parallel bilayer of CdI2-type ZnBr2 with its upper layer shifted 7/12 of the cell's long diagonal from AbC CaB stacking, upper-case anion and lower-case cation sites, lettered from below, AbC AbC located at 1/3 by r2SCAN+rVV10 (remark: not checked against measurements) -> energy relative to AbC AbC stacking 6.82 meV per unit cell, interlayer spacing between the facing atomic planes 3.361 Å